Sn$_3$TeSe$_3$ (P2$_1$/m) | SOGGA (remark: doubtful: it includes the strain energy of another functional's geometry) | ΔE$_f$ -0.31 eV atom⁻¹